Computed values

| formula | system | functional | remark | result |
|---|---|---|---|---|
| bare Ru(0001) | Cl atom (bonded to 3 Ru of the surface) of reacted WOCl4 (split into Cl3OW (on Ru) and Cl (on Ru)), coverage 0.99 per nm² | RPBE ΔSCF on r2SCAN+rVV10 geometries | not checked against measurements; other products may be lower | chemical shift of the chlorine 2p3/2 binding energy relative to chlorine bonded to tungsten in WOCl₄ vapour, corrected by adding the work function of the adsorbate-free surface -2.11 eV |
| a-SiO₂ with F coverage of 4.1 nm⁻² | Cl atom (bonded to Si of the surface) of reacted BCl3 (split into BCl2 (on O) and Cl (on Si)), 0.69 nm⁻² coverage | HSE06 ΔSCF on r2SCAN+rVV10 geometries | not checked against measurements; one small patch, and a learned potential made the glass; the surface is metastable, as it has a lower form; other products may be lower | EB(Cl 2p3/2) − EB(Cl 2p3/2, Cl bonded to B in BCl₃ gas) -0.84 eV |
| amorphous HfO₂ with 6.7 OH groups/nm² | Cl atom (bonded to Hf of the surface) of reacted SiCl4 (split into Cl3Si (on O) and Cl (on Hf)), 0.84 nm⁻² coverage | r2SCAN ΔSCF on r2SCAN+rVV10 geometries | not checked against measurements; one small patch, and a learned potential made the glass; other products may be lower | EB(Cl 2p3/2) − EB(Cl 2p3/2, Cl bonded to Si in SiCl₄ gas) -4.51 eV; Cl 2p3/2 BE shift, initial-state part (reference: Cl bonded to Si in gas-phase SiCl₄) -3.01 eV; final-state contribution to the Cl 2p3/2 core-level shift relative to Cl bonded to Si in gas-phase SiCl₄ -1.50 eV |